{"formula": "AlCl3 adsorbed on β-Si3N4(10-10) with 4.5 NH2 and 4.5 NH per nm²", "case": "coverage 0.76 per nm², intact", "xc": "RPBE-D3//r2SCAN+rVV10", "remark": "not checked against measurements; counts from the monomer, though the vapour can be largely dimers", "E_ads (negative for stable adsorption) [eV]": -2.42}
{"formula": "single interstitial Cu atom in a-Si3N4", "case": "charge state q = +1, arithmetic mean over cells", "xc": "r2SCAN", "remark": "a learned potential made the glass; the guest binds to a flaw of the glass in some cells", "Bader charge of Cu at the start of migration [e]": 0.60, "total spin magnetic moment at the initial NEB endpoint [μ_B]": 0, "first-neighbor distance of Cu at the starting point of the migration path [Å]": 1.92, "E_strain(IS) of the amorphous host, migration [eV]": 0.53}
{"formula": "CCHCHC(C)CHC* dissociation into CCHCHCC* and CHC* on Rh(211)", "xc": "rev-vdW-DF2", "d_TS(C–C) of the breaking bond [Å]": 2.04, "imaginary frequency of the transition state (magnitude, rigid slab) [cm-1]": 488, "transition-state net Bader charge of the adsorbate [e]": -1.14, "ZPE correction to E_a,fwd [eV]": -0.11}
{"formula": "cubic zirconium(III) nitride", "sg": "Fm-3m", "case": "free-standing [100] nanowire (d = 0.78 nm), longitudinal transport at 300 K, one 18-atom Zr9N9 unit per period", "xc": "r2SCAN", "remark": "not checked against measurements", "ballistic conductance G_b with E_F shifted by -0.2 eV [G₀]": 4.95, "ballistic conductance G_b with E_F shifted by -0.1 eV [G₀]": 6.17, "ballistic conductance G_b with E_F shifted by +0.1 eV [G₀]": 5.97, "ballistic conductance G_b with E_F shifted by +0.2 eV [G₀]": 7.99}
{"formula": "the gas-phase dissociation InBr2I → InBr2 + I", "xc": "r2SCAN-D4//ωB97X-D3(BJ)", "remark": "not checked against measurements", "D_0 [eV]": 2.53}
{"formula": "Pr-doped polar orthorhombic HfO2 (Pca2₁) with Pr on 12.5% of cation sites and charge-compensating vacancies on 3.12% of O sites", "case": "no applied stress, random alloy modelled by one Hf28Pr4O62 SQS, single-domain, axis convention: 1 the longest axis, 3 parallel to P on the fluorite-referenced branch", "xc": "HSE06", "remark": "not checked against measurements; the polar phase is strongly distorted", "elastic constant C44 [GPa]": 76, "elastic constant C55 [GPa]": 58, "elastic constant C66 [GPa]": 82}
{"formula": "amorphous mixed oxide of indium, gallium and zinc in the atomic proportions 1:1:4", "case": "O atom (bonded to 2 In and 1 Zn; 3.76 Å from the defect) at interstitial H (charge -1; as a hydroxyl; nearest metals Zn at 2.2 Å, Zn at 2.3 Å, In at 2.5 Å, Zn at 2.7 Å and Zn at 2.9 Å)", "xc": "LAK on r2SCAN geometries", "remark": "such values missed their lab check; a learned potential made the glass; metals trap two of the electrons, and in HSE06 such forms are almost never as stable as charge +1; includes a lasting rearrangement of the glass", "C_Q(¹⁷O) [MHz]": 4.09}
{"formula": "reaction Ru(EtCp)(dmpd)* → Ru(CH3C(CH)CHC(CH2)CH3)(EtCp)* + H* on Ru(0001) precovered with 1.3 (EtCp) per nm²", "case": "1.59 nm² cell, dmpd: 2,4-dimethylpentadienyl", "xc": "harmonic transition-state theory on r2SCAN+rVV10//rev-vdW-DF2", "remark": "the same calculation in rev-vdW-DF2 missed its lab check on clean surfaces' barriers; the barrier may be too high, as the path starts above the reactants' lowest state; may be too fast, as any rise to the separated fragments isn't counted", "decadic logarithm of the forward rate coefficient in s⁻¹ at 200 °C": 7.5, "decadic logarithm of the forward rate coefficient in s⁻¹ at 300 °C": 8.3, "decadic logarithm of the forward rate coefficient in s⁻¹ at 400 °C": 8.9}